hexafluorobutadiene adsorbed on Mo(110), with half a layer of O in threefold hollows (2×1), molecular adsorption, coverage 0.89 nm⁻² / r2SCAN+rVV10 (remark: a bond of the surface opens) / shortest bond from adsorbate F to surface Mo 2.33 Å / shortest bond from adsorbate C to surface Mo 2.23 Å / largest change in C-C bond length on adsorption 0.160 Å / largest change in C-F bond length on adsorption 0.128 Å